crystal; space group; system; method; bulk modulus [GPa]
HfSnGeSiO8; #35; 1/1 SL; MACE-MPA-0 (machine-learned potential); 214
In2AlGaSb4; #160; 1/1 SL; PET-OMat-S (machine-learned potential); 41
ordered GaSb0.5As0.5; #115; 2/2 SL; PET-MAD-S 1.6 (machine-learned potential); 56
HfZrCN; #6; 2/2 SL; PET-OMAD-S (machine-learned potential); 231
SnGeSi4; #51; 2/2 SL; GFN1-xTB (tight binding); 78
Sr6SnGeO2; #51; 2/2 SL; DFT-PBEsol; 50
ordered Zr0.5Ti0.5Ge; #31; -; PET-OMat-S (machine-learned potential); 123
MgPb2ZnTe4; #8; -; PET-OMat-S (machine-learned potential); 31
Co2AgPd; #187; 1/1 SL; PET-OMat-S (machine-learned potential); 143
TiSnO4; #65; 1/1 SL; RPBE; 174
In2Al2SSe3; #156; -; PET-OMat-S+D3(BJ) (machine-learned potential); 33
SrEuTl4; #187; 1/1 SL; PET-OMat-S (machine-learned potential); 28
Si3GeSn2; #8; -; MACE-MPA-0 (machine-learned potential); 66
Ga4P2AsSb; Cm; -; GFN1-xTB (tight binding); 62
Ni4Si3Ge; Pm; -; SevenNet-l3i5 (machine-learned potential); 173
ordered Sn0.75Si0.125Ge0.125; #115; 1/1 SL; DFT-PBEsol; 48
Na2Ag2TeSe; #129; 2/2 SL; SevenNet-0 (machine-learned potential); 29
Rb2NaAuO; P4/mmm; -; SevenNet-l3i5 (machine-learned potential); 17
ordered InI0.5Br0.5; #12; 2/2 SL; PET-OMat-S+D3(BJ) (machine-learned potential); 18
CdHg2Zn3Se3S3; #8; 1/1 SL; Stillinger-Weber (force field); 69
Ba2Cd2BiAsF2; #11; 2/2 SL; DFT-PBE; 38
V6NiSi; Pm-3; 1 + 1 superlattice; MACE-MPA-0 (machine-learned potential); 164
Hf2Zr2H7O; #6; 2/2 SL; SevenNet-l3i5 (machine-learned potential); 175
ordered PdGe0.5Si0.5; #31; -; MACE-MPA-0 (machine-learned potential); 124
Co2Ni2Si3Ge; #6; 1/1 SL; SevenNet-l3i5 (machine-learned potential); 170
Al2Ga2P2AsSb; #8; 2/2 SL; PET-OMAD-S (machine-learned potential); 67
Mg3AsP; #67; 1/1 SL; DFT-PBEsol; 55
HfTiGe2Si2; #22; 1/1 SL; PET-OMat-S (machine-learned potential); 121
Ti2AgLi; #99; -; MACE-MPA-0 (machine-learned potential); 58
In2B2N2SbAs; #160; 1/1 SL; PET-OMat-S (machine-learned potential); 95
CsRbSn2Br6; #123; 1/1 SL; DFT (LDA); 25
VGeO4; Cmmm; 1 + 1 superlattice; SevenNet-0 (machine-learned potential); 215